Simulation summary

| compound | symmetry | system | expt. | method | remark | VBM depth below vacuum [eV] |
|---|---|---|---|---|---|---|
| SnSi2C3 | Imm2 | (100) face, 9.7 Å thin film | - | rSCAN | - | 5.34 |
| chalcopyrite LiInTe2 | I-42d | (110) face, 13.8 Å thin film | - | revTPSS | - | 5.69 |
| CdSe | - | slab model of the (10-10) surface, approximately 11 Å thick | - | BLYP | - | 5.41 |
| Al2SeS | R3m | atomically thin sheet, 1L | - | PBE+rVV10L | - | 6.03 |
| MgCdCl4 | - | neutral Cl vacancy (next to 1 Cd and 2 Mg) in a sheet, 24-atom cell | - | PBEsol | doubtful | 5.13 |
| InBPAs | P3m1 | (11-20) face, 3.7 Å thin film | - | revPBE | - | 5.10 |
| CdHgSeTe | R3m | (11-20) face, 8.9 Å thin film | - | RPBE | - | 5.21 |
| alpha-Ga2O3 | - | (0001) face, 6.7 Å thin film | - | LDA | - | 7.56 |
| Sn3S2Se4 | Cm | atomically thin sheet, 1L | - | LDA | doubtful | 6.09 |
| o-SiP | - | atomically thin sheet, 1L | - | LDA | - | 5.96 |
| GeSb2Te4 | - | atomically thin sheet | - | PW91 | - | 5.01 |
| AlTaO4 | P2/c | (001) face, 7.3 Å thin film | - | LDA | - | 6.94 |
| Zn2PI | R3m | atomically thin sheet, 3 layers thick | - | r2SCAN+D3(BJ) | doubtful | 4.01 |
| InN | F-43m | (110) surface, 7.1 Å film | - | PBEsol | - | 5.32 |
| InBP2 | - | slab model of the (11-20) surface, thickness ≈ 7 Å, indices referred to the ordered cell, As substituted for the outermost P | - | PBE | - | 4.76 |
| MgZn4S5 | - | slab model of the (11-20) surface, slab thickness of about 8 Å, surface indexed in the ordered cell | - | PBE | - | 6.17 |
| orthorhombic Bi2Se3 | - | atomically thin sheet, 1L | - | r2SCAN+D4 | - | 5.80 |
| InCl | Cmcm | (100) face, 8.6 Å thin film | - | PBEsol | - | 5.06 |
| CsCl-type CsBr | - | (110) face, 6.0 Å thin film | CsBr (Pm-3m): ionisation energy 7.29 eV (photoelectric threshold) | r2SCAN+D3(BJ) | - | 5.53 |
| CdSn3O4 | Amm2 | sheet, 2 layers | - | LDA | doubtful | 5.23 |
| SnPb2S3 | I4/mmm | (110) face, 8.9 Å thin film | - | HSE06@PBE | - | 4.53 |
| ZnSnAsSb | R3m | (11-20) surface, 4.3 Å film | - | PBEsol | - | 4.89 |
| ZrPtSe4 | P2/m | sheet, 4 layers | - | PBE+D3(BJ) | doubtful: the cells may differ in a second way, such as a distortion that only some of them made, so their differences needn't come from the stated change | 5.00 |
| InGaSe2 | P3m1 | atomically thin sheet, 1L | - | PBE+D3 | doubtful | 6.10 |